cubic Zr$_{4}$C [#221]
functional: r²SCAN
Voigt-Reuss-Hill Poisson ratio ν$_{VRH}$: 0.305
v$_{L}$ (polycrystal): 5.725 km/s
transverse elastic wave velocity in the polycrystal: 3.034 km/s
elastic Debye temperature θ$_{D}$: 373.0 K

W2AlInS8 [C2/m], C2/m order with 100% unlike pairs
functional: SevenNet-0 (machine-learned potential)
formation energy per atom: -0.56 eV per atom

tetragonal UPAs [#129]
functional: r²SCAN
remark: doubtful
atomic volume: 20.5 Å³ per atom

rhombohedral ZnPb$_{3}$S$_{3}$Se [#160]
functional: HSE06
computed E$_{g}$^dir: 0.910 eV

Zn5In2S8 [I-4m2]
functional: r²SCAN
atomic volume: 21.6 Å³ per atom

orthorhombic TiCaSrO$_{4}$ [#63]
functional: rigid-ion Morse (force field)
remark: without LO-TO splitting
maximum zone-center phonon frequency (no LO-TO splitting): 886 cm⁻¹

monoclinic ordered AgInTe$_{1.5}$S$_{0.5}$ [#5]
functional: GGA-PBEsol
average Ag-site bond length (first coordination sphere): 2.491 Å

SrPd2Si2 [P4/nmm], +1.12% shear strain between [001] and [110]
functional: PET-OMat-S (machine-learned potential)
strain energy: 0.326 meV/atom
stress in shear: 0.500 GPa

rhombohedral RhScH$_{6}$ [#166]
functional: PET-OMat-S (machine-learned potential)
G$_{VRH}$: 41.47 GPa
Hill Young's modulus E$_{H}$: 106.2 GPa
elastic constant C$_{11}$: 189.0 GPa
elastic constant C$_{12}$: 36.70 GPa
elastic constant C$_{13}$: 21.56 GPa
elastic constant C$_{33}$: 186.1 GPa

monoclinic Zn$_{2}$Ba$_{2}$PAsO [#8]
functional: HSE06
atomic volume: 22.2 Å³ per atom

tetragonal GaAuTe$_{2}$ [#122]
functional: TM
computed energy band gap: 0.00 eV

trigonal ordered Mg$_{0.25}$Hg$_{0.75}$Se$_{0.75}$Te$_{0.25}$ [#156], (11$\bar{2}$0) biaxial strain, ε = +3%
functional: GGA-PBEsol
strain energy: 10.46 meV/atom
mean biaxial stress (tension positive): 1.945 GPa